Simulation summary

DFT-HSE06 run on (V_O + N) complex near the SiO2/4H-SiC interface, polar faces, 0.9 Å deep in amorphous SiO2 measured from interface 1, SiO2 on the (0001) Si face of 4H-SiC (remark: one site in one model; shallow levels aren't counted) finished: stable charge with the Fermi level at the VBM of 4H-SiC = 0.00 e, stable charge with the Fermi level at the CBM of 4H-SiC = -1 e